Q: What does ωB97X-D3(BJ) give for gaseous GeH3(NHMe) (name: (methylamino)germane)?
A: The maximum H–Ge–N valence angle is 113 °.